S diffusion along the coincidence interface of Cu(001) with TiN(001), matched at 13:9 surface cells, rotated by 33.7°, TiN strained by 1.5% and 1.5% by DFT-r2SCAN (remark: this method missed its lab check; an idealized interface) -> energy of the substitutional S above the most stable state of S there 0.01 eV, energy of the pair of substitutional S and a vacancy on Cu sites above the most stable state of S there 0.00 eV, energy of the S interstitial or interstitialcy above the most stable state of S there 0.22 eV
S diffusion along the Σ5 (001) twist GB in fcc Rh by RPBE (remark: the same calculation in r2SCAN missed its lab check) -> energy of the substitutional S above the most stable state of S there 0.00 eV, energy of the pair of substitutional S and a vacancy on Rh sites above the most stable state of S there 0.68 eV, energy of the S interstitial or interstitialcy above the most stable state of S there 0.09 eV
S diffusion along the coincidence interface of Rh(111) with Al-terminated α-Al2O3(0001), matched at 3:1 surface cells, rotated by 30°, Al2O3 strained by -2.2% and -2.2% by DFT-PBEsol (remark: the same calculation in r2SCAN missed its lab check; an idealized interface; the cell's two interfaces act on each other across the thin layer) -> energy of the substitutional S above the most stable state of S there 0.00 eV, energy of the pair of substitutional S and a vacancy on Rh sites above the most stable state of S there 0.55 eV, energy of the S interstitial or interstitialcy above the most stable state of S there 1.61 eV
S diffusion along the Σ5 (310)[001] symmetric tilt grain boundary in fcc Ir by DFT-PBEsol (remark: the same calculation in r2SCAN missed its lab check) -> energy of the substitutional S above the most stable state of S there 0.67 eV, energy of the S interstitial or interstitialcy above the most stable state of S there 0.00 eV